Calculations on hole carriers in orthorhombic MgB2C2 in Pnnm with HSE06 with spin–orbit coupling yield a Seebeck coefficient at 600 K (doping 1e+18 per cm³) of 599 μV/K, a Seebeck coefficient at 600 K (doping 1e+19 per cm³) of 402 μV/K, a Seebeck coefficient at 600 K (doping 1e+20 per cm³) of 217 μV/K and a Seebeck coefficient at 600 K (doping 1e+21 per cm³) of 98 μV/K.
Calculations on electrons as charge carriers in monoclinic titanium triselenide in P2_1/m with r2SCAN with spin–orbit coupling (remark: The undoped crystal's own electrons and holes change the coefficient by 10 μV/K or more up to 10¹⁹ per cm³ at 300 K, up to 10²⁰ at 600 K and up to 10²⁰ at 900 K, and the second set's often at heavier doping and lower temperature too. Those values hang on the gap, and on giving electrons and holes the same relaxation time. r2SCAN usually makes a gap too narrow. HSE06 gives these bands a gap of 0.46 eV) yield a Seebeck coefficient at 600 K (doping 1e+18 per cm³) of -135 μV/K, a Seebeck coefficient at 600 K (doping 1e+19 per cm³) of -161 μV/K, a Seebeck coefficient at 600 K (doping 1e+20 per cm³) of -251 μV/K and a Seebeck coefficient at 600 K (doping 1e+21 per cm³) of -126 μV/K.
With r2SCAN with spin–orbit coupling, we obtain for electrons as charge carriers in tetragonal ordered Ba0.5Sr0.5ZnF4 in I-4 a Seebeck coefficient at 600 K (doping 1e+18 per cm³) of -509 μV/K, a Seebeck coefficient at 600 K (doping 1e+19 per cm³) of -313 μV/K and a Seebeck coefficient at 600 K (doping 1e+20 per cm³) of -136 μV/K.
With r2SCAN with spin–orbit coupling, we obtain for hole carriers in huntite-type erbium aluminum borate (remark: The holes are so heavy that they may hop rather than move in bands, which the calculation assumes) a Seebeck coefficient at 600 K (doping 1e+18 per cm³) of 906 μV/K, a Seebeck coefficient at 600 K (doping 1e+19 per cm³) of 709 μV/K, a Seebeck coefficient at 600 K (doping 1e+20 per cm³) of 511 μV/K and a Seebeck coefficient at 600 K (doping 1e+21 per cm³) of 317 μV/K.
Calculations on electrons in AgVOF4 in P21/c with HSE06 with spin–orbit coupling (remark: The electrons are so heavy that they may hop rather than move in bands, which the calculation assumes) yield a Seebeck coefficient at 600 K (doping 1e+18 per cm³) of -864 μV/K, a Seebeck coefficient at 600 K (doping 1e+19 per cm³) of -666 μV/K, a Seebeck coefficient at 600 K (doping 1e+20 per cm³) of -467 μV/K and a Seebeck coefficient at 600 K (doping 1e+21 per cm³) of -265 μV/K.
Calculations on electrons in CaGa4O7 in C2/c with HSE06 with spin–orbit coupling yield a Seebeck coefficient at 600 K (doping 1e+18 per cm³) of -458 μV/K, a Seebeck coefficient at 600 K (doping 1e+19 per cm³) of -264 μV/K and a Seebeck coefficient at 600 K (doping 1e+20 per cm³) of -100 μV/K.
Calculations on hole carriers in monoclinic CdC5ONH5Cl2 in C2/c with HSE06 with spin–orbit coupling yield a Seebeck coefficient at 600 K (doping 1e+18 per cm³) of 743 μV/K, a Seebeck coefficient at 600 K (doping 1e+19 per cm³) of 545 μV/K, a Seebeck coefficient at 600 K (doping 1e+20 per cm³) of 346 μV/K and a Seebeck coefficient at 600 K (doping 1e+21 per cm³) of 142 μV/K.
Calculations on electrons in Sr3Sn2O7 in I4/mmm with r2SCAN with spin–orbit coupling yield a Seebeck coefficient at 600 K (doping 1e+18 per cm³) of -451 μV/K, a Seebeck coefficient at 600 K (doping 1e+19 per cm³) of -257 μV/K and a Seebeck coefficient at 600 K (doping 1e+20 per cm³) of -97 μV/K.
Calculations on hole carriers in orthorhombic AuAsS in Pca2_1 with r2SCAN with spin–orbit coupling (remark: The undoped crystal's own electrons and holes change the coefficient by 10 μV/K or more up to 10¹⁸ per cm³ at 600 K and up to 10¹⁹ at 900 K, and the second set's often at heavier doping and lower temperature too. Those values hang on the gap, and on giving electrons and holes the same relaxation time. r2SCAN usually makes a gap too narrow. HSE06 gives these bands a gap of 0.84 eV) yield a Seebeck coefficient at 600 K (doping 1e+18 per cm³) of 386 μV/K, a Seebeck coefficient at 600 K (doping 1e+19 per cm³) of 439 μV/K, a Seebeck coefficient at 600 K (doping 1e+20 per cm³) of 250 μV/K and a Seebeck coefficient at 600 K (doping 1e+21 per cm³) of 80 μV/K.
Calculations on electrons as charge carriers in spinel zinc thioaluminate with r2SCAN with spin–orbit coupling yield a Seebeck coefficient at 600 K (doping 1e+18 per cm³) of -579 μV/K, a Seebeck coefficient at 600 K (doping 1e+19 per cm³) of -382 μV/K, a Seebeck coefficient at 600 K (doping 1e+20 per cm³) of -196 μV/K and a Seebeck coefficient at 600 K (doping 1e+21 per cm³) of -67 μV/K.
Calculations on hole carriers in orthorhombic caesium zirconate in Cmcm with r2SCAN with spin–orbit coupling yield a Seebeck coefficient at 600 K (doping 1e+18 per cm³) of 838 μV/K, a Seebeck coefficient at 600 K (doping 1e+19 per cm³) of 640 μV/K, a Seebeck coefficient at 600 K (doping 1e+20 per cm³) of 442 μV/K and a Seebeck coefficient at 600 K (doping 1e+21 per cm³) of 246 μV/K.
With r2SCAN with spin–orbit coupling, we obtain for electrons in YBi2O4F in P4/mmm a Seebeck coefficient at 600 K (doping 1e+18 per cm³) of -434 μV/K, a Seebeck coefficient at 600 K (doping 1e+19 per cm³) of -241 μV/K and a Seebeck coefficient at 600 K (doping 1e+20 per cm³) of -87 μV/K.
Calculations on electrons as charge carriers in triclinic calcium dihydrogen phosphate in P-1 with HSE06 with spin–orbit coupling yield a Seebeck coefficient at 600 K (doping 1e+18 per cm³) of -496 μV/K, a Seebeck coefficient at 600 K (doping 1e+19 per cm³) of -300 μV/K and a Seebeck coefficient at 600 K (doping 1e+20 per cm³) of -126 μV/K.
Calculations on hole carriers in hexagonal intermetallic LuCuSn in P6_3mc with r2SCAN with spin–orbit coupling (remark: The undoped crystal's own electrons and holes change the coefficient by 10 μV/K or more up to 10²¹ per cm³ at 300 K, up to 10²¹ at 600 K and up to 10²¹ at 900 K, and the second set's often at heavier doping and lower temperature too. Those values, of which some even have their sign reversed, hang on the overlap, and on giving electrons and holes the same relaxation time. r2SCAN can close a real gap. HSE06 gives these bands no gap) yield a Seebeck coefficient at 600 K (doping 1e+18 per cm³) of -22 μV/K, a Seebeck coefficient at 600 K (doping 1e+19 per cm³) of -22 μV/K, a Seebeck coefficient at 600 K (doping 1e+20 per cm³) of -22 μV/K and a Seebeck coefficient at 600 K (doping 1e+21 per cm³) of -9 μV/K.
Calculations on electrons as charge carriers in monoclinic In2Te2Se in Cc with r2SCAN with spin–orbit coupling yield a Seebeck coefficient at 600 K (doping 1e+18 per cm³) of -381 μV/K, a Seebeck coefficient at 600 K (doping 1e+19 per cm³) of -210 μV/K, a Seebeck coefficient at 600 K (doping 1e+20 per cm³) of -142 μV/K and a Seebeck coefficient at 600 K (doping 1e+21 per cm³) of -78 μV/K.
Calculations on electrons as charge carriers in monoclinic scandium(III) telluride in P2_1/m with HSE06 with spin–orbit coupling yield a Seebeck coefficient at 600 K (doping 1e+18 per cm³) of -517 μV/K, a Seebeck coefficient at 600 K (doping 1e+19 per cm³) of -464 μV/K, a Seebeck coefficient at 600 K (doping 1e+20 per cm³) of -272 μV/K and a Seebeck coefficient at 600 K (doping 1e+21 per cm³) of -95 μV/K.
Calculations on electrons as charge carriers in trigonal praseodymium oxyselenide in P-3m1 with HSE yield a Seebeck coefficient at 600 K (doping 1e+18 per cm³) of -579 μV/K, a Seebeck coefficient at 600 K (doping 1e+19 per cm³) of -382 μV/K, a Seebeck coefficient at 600 K (doping 1e+20 per cm³) of -194 μV/K and a Seebeck coefficient at 600 K (doping 1e+21 per cm³) of -63 μV/K.
Calculations on hole carriers in tetragonal Bi2TmO4I in P4/mmm with HSE yield a Seebeck coefficient at 600 K (doping 1e+18 per cm³) of 665 μV/K, a Seebeck coefficient at 600 K (doping 1e+19 per cm³) of 467 μV/K, a Seebeck coefficient at 600 K (doping 1e+20 per cm³) of 270 μV/K and a Seebeck coefficient at 600 K (doping 1e+21 per cm³) of 97 μV/K.
Calculations on holes in Bi2P4O13 in C2/c with r2SCAN with spin–orbit coupling yield a Seebeck coefficient at 600 K (doping 1e+18 per cm³) of 752 μV/K, a Seebeck coefficient at 600 K (doping 1e+19 per cm³) of 554 μV/K, a Seebeck coefficient at 600 K (doping 1e+20 per cm³) of 356 μV/K and a Seebeck coefficient at 600 K (doping 1e+21 per cm³) of 163 μV/K.
With r2SCAN with spin–orbit coupling, we obtain for hole carriers in orthorhombic BaPtO2 (barium platinum oxide) in Cmcm (remark: The undoped crystal's own electrons and holes change the coefficient by 10 μV/K or more up to 10¹⁸ per cm³ at 900 K, and the second set's often at heavier doping and lower temperature too. Those values hang on the gap, and on giving electrons and holes the same relaxation time. r2SCAN usually makes a gap too narrow. HSE06 gives these bands a gap of 1.85 eV) a Seebeck coefficient at 600 K (doping 1e+18 per cm³) of 745 μV/K, a Seebeck coefficient at 600 K (doping 1e+19 per cm³) of 546 μV/K, a Seebeck coefficient at 600 K (doping 1e+20 per cm³) of 347 μV/K and a Seebeck coefficient at 600 K (doping 1e+21 per cm³) of 141 μV/K.
Calculations on hole carriers in orthorhombic Tl2AlF5 (thallium aluminum fluoride) in Cmcm with HSE06 with spin–orbit coupling yield a Seebeck coefficient at 600 K (doping 1e+18 per cm³) of 628 μV/K, a Seebeck coefficient at 600 K (doping 1e+19 per cm³) of 430 μV/K, a Seebeck coefficient at 600 K (doping 1e+20 per cm³) of 239 μV/K and a Seebeck coefficient at 600 K (doping 1e+21 per cm³) of 86 μV/K.
With r2SCAN with spin–orbit coupling, we obtain for hole carriers in monoclinic Ca2InNbO6 (calcium indium niobium oxide) in P2_1/c a Seebeck coefficient at 600 K (doping 1e+18 per cm³) of 847 μV/K, a Seebeck coefficient at 600 K (doping 1e+19 per cm³) of 649 μV/K, a Seebeck coefficient at 600 K (doping 1e+20 per cm³) of 450 μV/K and a Seebeck coefficient at 600 K (doping 1e+21 per cm³) of 254 μV/K.
With r2SCAN with spin–orbit coupling, we obtain for hole carriers in tetragonal CuGaCl4 (copper gallium chloride) in P-42c (remark: The holes are so heavy that they may hop rather than move in bands, which the calculation assumes) a Seebeck coefficient at 600 K (doping 1e+18 per cm³) of 851 μV/K, a Seebeck coefficient at 600 K (doping 1e+19 per cm³) of 652 μV/K, a Seebeck coefficient at 600 K (doping 1e+20 per cm³) of 454 μV/K and a Seebeck coefficient at 600 K (doping 1e+21 per cm³) of 259 μV/K.
Calculations on electrons as charge carriers in double perovskite WMgLaNaO6 in C2/m with r2SCAN with spin–orbit coupling yield a Seebeck coefficient at 600 K (doping 1e+18 per cm³) of -672 μV/K, a Seebeck coefficient at 600 K (doping 1e+19 per cm³) of -474 μV/K, a Seebeck coefficient at 600 K (doping 1e+20 per cm³) of -277 μV/K and a Seebeck coefficient at 600 K (doping 1e+21 per cm³) of -101 μV/K.
Calculations on hole carriers in orthorhombic Ca2ZrO4 (calcium zirconium oxide) in Pbam with r2SCAN with spin–orbit coupling yield a Seebeck coefficient at 600 K (doping 1e+18 per cm³) of 792 μV/K, a Seebeck coefficient at 600 K (doping 1e+19 per cm³) of 593 μV/K, a Seebeck coefficient at 600 K (doping 1e+20 per cm³) of 395 μV/K and a Seebeck coefficient at 600 K (doping 1e+21 per cm³) of 201 μV/K.
With r2SCAN with spin–orbit coupling, we obtain for electrons as charge carriers in rhombohedral Tl2PbMo2O8 (thallium lead molybdenum oxide) in R-3m a Seebeck coefficient at 600 K (doping 1e+18 per cm³) of -674 μV/K, a Seebeck coefficient at 600 K (doping 1e+19 per cm³) of -475 μV/K, a Seebeck coefficient at 600 K (doping 1e+20 per cm³) of -277 μV/K and a Seebeck coefficient at 600 K (doping 1e+21 per cm³) of -87 μV/K.
With r2SCAN with spin–orbit coupling, we obtain for hole carriers in orthorhombic Si2Te in Cmcm (remark: The undoped crystal's own electrons and holes change the coefficient by 10 μV/K or more up to 10²⁰ per cm³ at 300 K, up to 10²⁰ at 600 K and up to 10²⁰ at 900 K, and the second set's often at heavier doping and lower temperature too. Those values, of which some even have their sign reversed, hang on the overlap, and on giving electrons and holes the same relaxation time. r2SCAN can close a real gap. HSE06 gives these bands a gap of 0.05 eV) a Seebeck coefficient at 600 K (doping 1e+18 per cm³) of -9 μV/K, a Seebeck coefficient at 600 K (doping 1e+19 per cm³) of -6 μV/K, a Seebeck coefficient at 600 K (doping 1e+20 per cm³) of 18 μV/K and a Seebeck coefficient at 600 K (doping 1e+21 per cm³) of 49 μV/K.
With r2SCAN with spin–orbit coupling, we obtain for hole carriers in tetragonal GaAg2BO4 in I-4 (remark: The undoped crystal's own electrons and holes change the coefficient by 10 μV/K or more up to 10¹⁸ per cm³ at 600 K and up to 10¹⁹ at 900 K, and the second set's often at heavier doping and lower temperature too. Those values, of which some even have their sign reversed, hang on the gap, and on giving electrons and holes the same relaxation time. r2SCAN usually makes a gap too narrow. HSE06 gives these bands a gap of 2.03 eV) a Seebeck coefficient at 600 K (doping 1e+18 per cm³) of 795 μV/K, a Seebeck coefficient at 600 K (doping 1e+19 per cm³) of 650 μV/K, a Seebeck coefficient at 600 K (doping 1e+20 per cm³) of 452 μV/K and a Seebeck coefficient at 600 K (doping 1e+21 per cm³) of 254 μV/K.
With r2SCAN with spin–orbit coupling, we obtain for electrons as charge carriers in tetragonal ordered Hg0.25Cd0.75Te in I-42m (remark: The undoped crystal's own electrons and holes change the coefficient by 10 μV/K or more up to 10¹⁸ per cm³ at 900 K, and the second set's often at heavier doping and lower temperature too. Those values hang on the gap, and on giving electrons and holes the same relaxation time. r2SCAN usually makes a gap too narrow. HSE06 gives these bands a gap of 0.87 eV) a Seebeck coefficient at 600 K (doping 1e+18 per cm³) of -239 μV/K and a Seebeck coefficient at 600 K (doping 1e+19 per cm³) of -96 μV/K.
Calculations on hole carriers in perovskite sodium zinc fluoride with HSE06 with spin–orbit coupling yield a Seebeck coefficient at 600 K (doping 1e+18 per cm³) of 802 μV/K, a Seebeck coefficient at 600 K (doping 1e+19 per cm³) of 604 μV/K, a Seebeck coefficient at 600 K (doping 1e+20 per cm³) of 406 μV/K and a Seebeck coefficient at 600 K (doping 1e+21 per cm³) of 208 μV/K.
With r2SCAN with spin–orbit coupling, we obtain for hole carriers in M'-type yttrium tantalate a Seebeck coefficient at 600 K (doping 1e+18 per cm³) of 732 μV/K, a Seebeck coefficient at 600 K (doping 1e+19 per cm³) of 534 μV/K, a Seebeck coefficient at 600 K (doping 1e+20 per cm³) of 340 μV/K and a Seebeck coefficient at 600 K (doping 1e+21 per cm³) of 173 μV/K.
Calculations on holes in K2Sn(OH)6 in R-3 with r2SCAN with spin–orbit coupling (remark: The holes are so heavy that they may hop rather than move in bands, which the calculation assumes) yield a Seebeck coefficient at 600 K (doping 1e+18 per cm³) of 846 μV/K, a Seebeck coefficient at 600 K (doping 1e+19 per cm³) of 648 μV/K, a Seebeck coefficient at 600 K (doping 1e+20 per cm³) of 450 μV/K and a Seebeck coefficient at 600 K (doping 1e+21 per cm³) of 251 μV/K.